1. RuFeP4 (space group P2/m): rMS-RPBEl volume per atom 13.5 Å³ per atom
2. monoclinic Pb7 S1 Te6 (space group C2/m), biaxially strained by +0.5% in the (001) plane: r2SCAN meta-GGA volume per atom 33.8 Å³ per atom